Computed values

Within PET-OMAD-S (machine-learned potential), ZnHg3STe3 (Pmm2) is found to have a bulk modulus of 45 GPa.
TiCo2Al5 (P2/m) was studied in MACE-MPA-0 (machine-learned potential), where its bulk modulus equals 131 GPa.